When the zirconium gold carbide Zr2AuC (space group P6_3/mmc, no. 194) is calculated with r2SCAN meta-GGA, the a-axis length is 3.347 Å and the c is 14.01 Å. When K5CuBi2 (space group R-3m) is calculated with r²SCANh, the calculated energy gap is 1.0 eV. We ran DFT (PBEsol) on intermetallic TaPt2Ni (space group F222, no. 22) and found that its volume per atom is 14 Å³/atom. When the zirconium titanium selenide Zr5Ti3Se8 (space group Cm, no. 8) is calculated with PET-MAD-S 1.6 (machine-learned potential) (remark: doubtful: the cell and its end members may not have kept one structure), the mixing enthalpy with respect to Pnma TiSe and Pnma ZrSe is 15.91 meV atom⁻¹. We ran r2SCAN meta-GGA on Zn_Cu in intermetallic Hf3Cu (space group P4/mmm, no. 123) (1 of 8 replaced) and found that its substitution energy is -0.1 eV. When Br_Se in a sheet of ScSbSeTe2 (1 of 4 replaced) is calculated with HSE06 hybrid DFT (remark: doubtful), the work function Φ is 4.0 eV. When Zr4InGeN2 (space group P-6m2) is calculated with r²SCAN+D3(BJ), the mean density of states in a window of roughly ±0.4 eV centred on EF is 0.412 states/eV per atom. When the nickel oxide Ni3O8 (space group R-3, no. 148) is calculated with HSE06 hybrid DFT (remark: not the ground state), the mean density of states in a window of roughly ±0.4 eV centred on EF is 0.168 states/eV per atom, the near-EF spin polarization is 99.93 % and the largest local magnetic moment (spin contribution) is 1.482 μB. When a neutral Ga-on-N antisite in Sc7Ga3N2 (space group Cmmm) (24-atom cell) is calculated with r2SCAN meta-GGA, the mean density of states in a window of roughly ±0.4 eV centred on EF is 0.581 states/eV per atom. We ran DFT (PBEsol) on a (100) slab of Ag5SF4 (space group I4/m, no. 87) (7.8 Å thick) and found that its mean NN distance is 2.281 Å, its separation of the film's two opposite outermost atomic planes is 6.775 Å and its shortest interatomic distance is 2.186 Å. We ran DFT (PBEsol) on Rh substituting for Co (14-fold site) in RuCo2Ni2Al5 (space group Cm) (1 in 6) and found that its mean density of states in a window of roughly ±0.4 eV centred on EF is 0.462 states/eV per atom, its near-EF spin polarization is 1.32 %, its M_tot per cell is 3.862 μB and its largest local magnetic moment (spin contribution) is 0.671 μB. When In_Cu in cuprite Cu2O (1 of 32 replaced) is calculated with r²SCANh, the calculated largest energy gap near the Fermi level is 1.621 eV and the calculated E_LUMO − E_HOMO is 1.621 eV. Experimentally, undoped Cu2O (Pn-3m) has a band gap of 2.2 eV (direct). We ran rVV10 on a neutral Ge interstitial in Y2Ni4SnGe3 (space group P-4m2) (30-atom cell, from the pure elements) (remark: doubtful: it includes the strain energy of another functional's geometry) and found that its E_f is 2.8 eV. When a neutral Si vacancy in LuPd2Si2 (space group I4/mmm) (25-atom cell, from the pure elements) is calculated with PET-OMAD-S (machine-learned potential), the E_f is 2.1 eV. When intermetallic ZrTi3Ni8 (space group Immm, no. 71) is calculated with PET-OMat-S (machine-learned potential), the formation energy per atom is -0.4 eV atom⁻¹. When a (101) slab of intermetallic MnFe2Ni3 (space group P4/mmm, no. 123) (4.8 Å thick) is calculated with DFT-LDA, the work function Φ is 4.5 eV.